At the B3LYP-D4/C-PCM level, the second transition state in the aqueous oxidation of the Ge-Ge bond of GeH(OH)2-GeH3 (a cluster model of germanium) by ClO⁻ (3 further explicit waters, etchant at 1 mol/L, multistep oxidation; at this point: Ge-O forms, Ge-Ge breaks and O-Cl breaks) shows a Ge–Ge distance to the leaving group of 2.571 Å and a magnitude of the imaginary vibrational frequency of 398 cm-1. At the harmonic transition-state theory on optB88-vdW//rev-vdW-DF2 level, the SiCl3–H bond-breaking step SiHCl3* → SiCl3* + H* on Si-terminated Mo3Si(110) with 3.7 N(CH3)2 nm⁻² preadsorbed (periodic surface cell of 1.35 square nanometres) (remark: the same calculation in rev-vdW-DF2 missed its lab check on clean surfaces' barriers; the layer rearranges into a higher form than its reference, and a lower one may exist; the search may have missed a lower arrangement of the layer; any barrier to entering the layer is left out; may be too fast, as any rise to the separated fragments isn't counted) shows a decadic logarithm of the reactive sticking coefficient at 300 °C in the absence of blocking by the layer of -4.7. According to rev-vdW-DF2, adsorbed H2 on the mixed Ru/Si-terminated (110) surface of CsCl-type RuSi with a precoverage of 6.2 P atoms per nm² (periodic surface cell of 0.97 square nanometres) (remark: this method missed its lab check on clean surfaces) has a ΔE_ads (negative for stable adsorption) of -0.09 eV. According to PBEsol on HSE06 geometries, an N vacancy (charge 0; spin moment 1 μB; 2.7 Å into the amorphous Si2N2O from the interface; nearest its centre are O at 0.7 Å, Si at 1.9 Å and Si at 2.1 Å) in a stack of Si2N2O/Si(001) stack (remark: atoms' shifts narrowly missed their lab check; one small model of the interface; atoms move off their sites) has a defect-induced initial-state O 1s core-level shift for one atom 0.7 Å from the defect center of 0.28 eV, a defect-induced initial-state Si 2p core-level shift for one atom 1.9 Å from the defect center of 0.14 eV, a defect-induced initial-state Si 2p core-level shift for one atom 2.1 Å from the defect center of 0.06 eV, a defect-induced initial-state Si 2p core-level shift for one atom 2.3 Å from the defect center of -0.54 eV, an initial-state N 1s core-level shift (CLS) in binding energy due to the defect for a single atom at 2.7 Å from its centre (lower in value of 2 inequivalent sites there) of 0.12 eV and a defect-induced initial-state N 1s binding-energy shift for one atom 2.7 Å from the defect center (higher-valued of 2 site types at that distance) of 0.38 eV. At the HSE06 level, the vacancy–selenium complex (V_In–Se_P) in zinc-blende indium phosphide (charge -1, spin 1/2, about Cs symmetry, nucleus: P with 3 In at 2.55 Å, with the most spin) (remark: the isotropic part lacks core polarization) shows a ³¹P principal hyperfine coupling constant (smallest in magnitude) of 45.5 MHz, a ³¹P principal hyperfine coupling constant (intermediate in magnitude) of 46.4 MHz and a strongest principal phosphorus-31 hyperfine coupling of 764 MHz. At the r2SCAN level, magnesium fluoride (P42/mnm, no. 136) (rutile structure, shear on the (110) plane in the [001] direction, remaining stresses relaxed to zero) shows a G (small strain) of 58 GPa. At the HSE06 on r2SCAN geometries level, a Ga atom (bonded to 4 O; 3.82 Å from the defect) at an O vacancy (charge 0; the missing O was bonded to 1 In, 1 Ga and 1 Zn; nearest metals Ga at 1.5 Å, In at 1.8 Å, Zn at 2.5 Å, Ga at 3.3 Å and Ga at 3.5 Å) in amorphous indium gallium zinc oxide with an atomic ratio of In:Ga:Zn = 1:4:1 (remark: such values missed their lab check; a learned potential made the glass) shows a quadrupole interaction constant C_Q of the ⁷¹Ga nucleus of 24.3 MHz. At the r2SCAN ΔSCF level, the vacancy–zinc complex (V_O–Zn_Cu) in cuprite cuprous oxide (charge -1, atom: Zn with 1 O at 2.01 Å and 2 Cu at 2.44 to 2.58 Å, part of the defect) (remark: such values missed their lab check, which had only other elements; less sure, as charge may have moved towards the hole) shows a Zn 2p BE shift referenced to the zinc-on-copper defect with charge +1 of -2.04 eV and a final-state screening term in ΔEB(Zn 2p) relative to Zn_Cu(q = +1) of -0.26 eV. At the optB86b-vdW on r2SCAN geometries level, rhenium at an interstitial site in trinickel silicide (Pm-3m, no. 221) (remark: not checked against measurements; it pushes an atom of Ni off its site) shows an E_sol(Re) vs. bulk Re of 4.73 eV. At the harmonic transition-state theory on r2SCAN+rVV10//rev-vdW-DF2 level, the reaction NiCl2* → NiCl* + Cl* on Ni/Si-terminated NiSi(111) precovered with 5.2 CH3 per nm² (1.16 nm² cell) (remark: the same calculation in rev-vdW-DF2 missed its lab check on clean surfaces' barriers; the layer rearranges into a higher form than its reference, and a lower one may exist; it may split as it lands; the barrier may be too high, as the path starts above the reactants' lowest state) shows a log10 k_fwd (s⁻¹) at 200 °C of 3.1, a log10 k_fwd (s⁻¹) at 300 °C of 4.8 and a log10 k_fwd (s⁻¹) at 400 °C of 5.9. According to HSE06 on r2SCAN geometries, a Ga atom (bonded to 4 O; to 5 O without the defect; 2.47 Å from the defect) at interstitial H (charge -1; as a hydroxyl; nearest metals Ga at 2.4 Å, Ga at 2.5 Å, Ga at 2.5 Å, In at 2.9 Å and Ga at 3.2 Å) in amorphous indium-gallium oxide (1:2 In:Ga) (remark: such values missed their lab check; a learned potential made the glass; metals trap two of the electrons, and in HSE06 such forms are almost never as stable as charge +1; the sign means little, as η is near 1) has a quadrupole interaction constant C_Q of the ⁷¹Ga nucleus of 17.0 MHz. According to LAK on r2SCAN geometries, an O atom (bonded to 2 In, 1 Ga and 1 Zn; 3.03 Å from the defect) at interstitial H (charge +1; as a hydroxyl; nearest metals Zn at 2.4 Å, Zn at 2.5 Å, In at 2.6 Å, Ga at 2.6 Å and Ga at 2.8 Å) in amorphous indium gallium zinc oxide with an atomic ratio of In:Ga:Zn = 4:1:1 (remark: such values missed their lab check; a learned potential made the glass) has a ¹⁷O C_Q of 1.83 MHz. According to r2SCAN+rVV10, polar orthorhombic ZrO2 (space group Pca2_1) with 3.12% of the cations replaced by Ba and 3.12% by W (fully relaxed, one Zr30BaWO64 SQS, uniform shift-across (SA) switching path through Pbcm, O passing through the cation planes) has an average anion displacement relative to the cations of 0.706 Å and a mean effective charge of an anion over its switching displacement of -2.03 e. At the rev-vdW-DF2 level, SiH3 adsorbed on the Mo(110) surface with 1.7 preadsorbed acetylacetonate ligands per nm² (1.75 nm² cell, acac: acetylacetonate) (remark: an adsorbed state may be short-lived; the search may have missed a lower arrangement of the layer) shows a Bader charge on the adsorbate (net) of -0.58 e, an adsorption-induced work function change of 0.04 eV and a largest harmonic frequency of the adsorbed species of 2078 cm-1. According to HSE06, a vacancy on a Ge site near the interface of pseudomorphic Ge on (001) Si (d = 5.1 Å into Ge from interface 1, 4 bonded Ge neighbours) (remark: one site in one model; this method missed its lab check) has a vertical trap level ET − EV(Ge) for charge 0 → -1 of 0.18 eV, a lattice relaxation energy following the vertical 0 → -1 transition of 0.11 eV, a vertical trap level ET − EV(Ge) for charge -1 → 0 of -0.04 eV, a lattice relaxation energy following the vertical -1 → 0 transition of 0.11 eV and an offset ΔQ of the potential energy minima in the configuration coordinate diagram, 0/-1 of 3.1 amu^½ Å. According to transition-state theory with Eckart tunneling on PBE0-D3(BJ)//ωB97X-D3(BJ), the gas-phase reaction Mo((CH3)3CN)2(N(CH3)2)2 + SiH3OH → Mo((CH3)3CN)2(N(CH3)2)(OSiH3) + HN(CH3)2 (second reactant: a molecular model of a lone silanol, in its smallest model; surface modeled: silica) (remark: not checked against measurements; overstated, as the saddle lies below the reactants) has a log₁₀ of the rate coefficient in cm³ molecule⁻¹ s⁻¹ at 100 °C in the high-pressure limit of -14.6, a log₁₀ of the rate coefficient in cm³ molecule⁻¹ s⁻¹ at 200 °C in the high-pressure limit of -14.9, a log₁₀ of the rate coefficient in cm³ molecule⁻¹ s⁻¹ at 300 °C in the high-pressure limit of -15.1 and a log₁₀ of the rate coefficient in cm³ molecule⁻¹ s⁻¹ at 400 °C in the high-pressure limit of -15.2. According to r2SCAN on r2SCAN+rVV10 geometries, a C atom (bonded to 3 H and N; C-N 1.46 Å; one of 7 alike) of intact adsorbed Ti(NMe2)4 on bare m-ZrO2(-111) surface (surface coverage 0.75 nm⁻²) has a ground-state partial charge on C from Bader analysis of 0.33 e, a net Bader charge of the core-ionized carbon atom, core-hole charge included of -0.77 e, a gain in QTAIM electron population of the adsorbate due to the core hole (exaggerates the charge transfer) of 0.15 and a range of initial-state C 1s core-level shifts among like atoms (max − min) of 0.33 eV. According to ωB97M-V/SMD//B3LYP-D4 with no outer waters, [VO(C6H5O7)(OH)(H2O)]⁻ in aqueous solution (distorted octahedral, singlet, ligand bound by 1 alcohol O and 2 carboxyl O, protonated at carboxyl O; ligand, in any protonation state: citrate) has a highest occupied MO energy of -9.996 eV, a LUMO energy (may be a diffuse state) of -0.725 eV, a solvation free energy (continuum model) of -268.2 kJ/mol and a dipole moment μ about the centre of mass of 9.20 D. At the PBEsol ΔSCF on HSE06 geometries level, an Al atom (bonded to 4 O at 1.79 to 1.96 Å and 1 S at 2.29 Å; bonded to the added S; 2.2 Å into the amorphous Al2O3 from the interface) at an O vacancy with added S (charge 0; 0.1 Å into the amorphous Al2O3 from the interface) in a stack of amorphous InGaZn4O7 with an amorphous Al2O3 overlayer (remark: atoms' shifts narrowly missed their lab check; one small model of the interface; includes a wider rearrangement of the stack; the frozen core made Al's shifts 12% off in test molecules) shows a ΔEB(Al 2p) relative to the same atom in the defect-free system of -0.34 eV, an Al 2p binding-energy shift excluding final-state screening, vs. the same atom with no defect of -0.14 eV and a final-state relaxation contribution to the Al 2p BE shift vs. the same atom with no defect of -0.20 eV. According to r2SCAN on r2SCAN+rVV10 geometries, an O atom (in Cl2HOSi; bonded to H and Si; donating an H bond to O) of the adsorbed product of the step O-SiCl3* + H2O → O-SiCl2(OH)* + HCl (earlier: SiCl4 binds at O-H and loses Cl as HCl) on a-InGaZnO4 (6.9 OH/nm²) (surface coverage 0.86 nm⁻²) (remark: one small patch, and a learned potential made the glass; the surface is metastable, as it has a lower form; the product may have lower forms) has a ground-state partial charge on O from Bader analysis of -1.49 e, a net Bader charge of the core-ionized oxygen atom, core-hole charge included of -0.84 e and a gain in QTAIM electron population of the adsorbate due to the core hole (exaggerates the charge transfer) of 0.17. At the PBE0-D3(BJ) on r2SCAN+rVV10 geometries level, one NO molecule in B- and P-doped silica glass with B:P:Si = 3:2:14 (simulated as Si28B6P4O75) (at one cell's bottleneck, in a ring of 7 Si, 1 B, 1 P and 9 O atoms, centred 2.21 Å from the nearest atom of the undisturbed glass, closest contact N to B 2.52 Å) (remark: not checked against measurements; the glass is a bond-switching model; the search can miss sites where the gas takes an electron or reacts) shows a permeation barrier (highest point on the lowest-barrier path through the glass, relative to the free gas) of 0.56 eV and a migration energy Em (deepest site to the peak of the lowest-barrier path across the glass) of 0.81 eV. At the rev-vdW-DF2 level, an ordered monolayer of the silanetriol C18H40O3Si (O-H* + R-Si(OH)3 → O-Si(OH)2R* + H2O, R = octadecyl) on hydroxylated monoclinic HfO2(-111) with terminal and bridging OH densities of 2.3 and 2.3 nm⁻² respectively (4.58 molecules per square nanometre, with 2 in the computational cell) (remark: this kind of calculation missed its lab check; the silanes aren't cross-linked) shows a molecular layer thickness, taken as the vertical distance from the uncoated surface's top atom to the layer's top atom, H not counted of 19.2 Å. According to HSE06 on r2SCAN geometries, an O atom (bonded to 2 In and 2 Zn; 2.28 Å from the defect) at an O vacancy holding two H (charge 0; as two H on metals; the missing O was bonded to 1 In, 1 Ga and 2 Zn; nearest metals Ga at 1.8 Å, Zn at 2.1 Å, In at 2.4 Å, Zn at 2.6 Å and Ga at 3.3 Å) in amorphous indium gallium zinc oxide with an atomic ratio of In:Ga:Zn = 1:1:4 (remark: such values missed their lab check; a learned potential made the glass) has a ¹⁷O C_Q of 2.42 MHz. At the B2GP-PLYP-D3(BJ)//ωB97X-D3(BJ) level, the gas-phase dissociative electron attachment e⁻ + La(NH2)(NEtMe)2 → La(NH2)(NEtMe)⁻ + NEtMe (remark: not checked against measurements) shows a 0 K thermochemical limit for the reaction of 2.91 eV. According to HSE06 at r2SCAN's lattice, the nitrogen–germanium complex (N_O–Ge_La) in hexagonal lanthanum oxide (P-3m1, no. 164) (charge 0, at a 4-fold site of O, C1 but nearly Cs symmetry, local vibrational mode: the 2nd highest of 2 found about its light atoms, mostly of atoms other than the defect's N) (remark: its lab check passed, but had no case like this; may lie within the host's longitudinal optical band) has a ν_harm of 577 cm-1. At the r2SCAN+rVV10 level, Ru(EtCp)2 adsorbed on fluorinated rutile SnO2(110), with 4.7 terminal F and 4.7 bridging F per nm² (adsorbed without dissociation, 0.78/nm²) (remark: the gap nearly closes, so it's sensitive to the cell and method) shows a nonlocal dispersion contribution to the adsorption energy of -0.67 eV. According to r2SCAN, an O atom (bonded to 3 In at 2.06 to 2.18 Å) in amorphous indium gallium zinc oxide with an atomic ratio of In:Ga:Zn = 3:1:1 (non-defective cell, melt-quench realization 5) (remark: such values missed their lab check; a learned potential made the glass) has a ¹⁷O C_Q of 3.10 MHz and a η (EFG) of 0.62. According to binary-encounter-Bethe (BEB) theory on Hartree-Fock orbitals with an ωB97M-V threshold, gaseous As(NEtMe)2(OH) (name: bis(ethylmethylamino)(hydroxy)arsine) (remark: this method missed its lab check) has a peak electron-impact TICS of 25.2 Å². According to PBEsol on rescaled r2SCAN geometries, a free-standing [10-10] NW (diameter 0.44 nm) of Pd2Al3 (P-3m1, no. 164) (7-atom Al4Pd3 repeat unit, axial transport at 300 K) (remark: not checked against measurements; partly reconstructed from the ideal cut; run without spin, though it may be magnetic) has a G_ball of 1.63 G₀, a specific ballistic conductance Gb/A of 0.835 ×10¹⁵ S/m², a (G_bal/A)/(G_bal/A)_bulk of 1.47 and a conductivity relative to bulk at the same constant relaxation time of 1.26. At the TASK level, an O vacancy with 2 N in place of 2 O beside it near the interface of amorphous HfO2 on amorphous InGaZn4O7 (0.2 Å into the amorphous HfO2 from interface 1) (remark: one site in one model; the glass itself may hold the carrier; involves a charge at which two N have bonded as N2 or its anion; the defect moves or rebonds away from this site; its depth differs with its charge; the same calculation in HSE06 missed its lab check) shows a thermodynamic charge-state transition energy (+6/+5) measured from the valence band top of amorphous InGaZn4O7 of 1.73 eV and a thermodynamic charge-state transition energy (+5/0) measured from the valence band top of amorphous InGaZn4O7 of 1.63 eV. According to DD-r2SCAN, the lithium–iron complex (Li_i–Fe_Ga) in beta-gallium oxide (C2/m, no. 12) (lowest-energy configuration for each charge state) (remark: the supercell may bias an open shell's anisotropy; not checked against measurements) has a lowest principal elastic dipole moment at charge +1 and EF = Ev (positive sign: defect expands the lattice) of 3.9 eV, a middle eigenvalue of the elastic dipole tensor, charge state +1, EF at the valence band maximum (positive for lattice expansion) of 7.4 eV and a P1 in the +1 charge state for EF = Ev (elastic dipole principal values ordered P1 ≥ P2 ≥ P3, positive for dilatation of the crystal) of 14.1 eV. At the BEEF-vdW on rescaled rev-vdW-DF2 geometries level, the nitrogen atom adsorbed on the Al/Rh termination of RhAl(110) (N at its most stable site, 1.3 atoms/nm²) (remark: the same calculation in rev-vdW-DF2 missed its lab check on pure metals) shows an adsorption energy of N relative to gas-phase NH3 − 3/2 H2 (negative = exothermic) of 1.17 eV.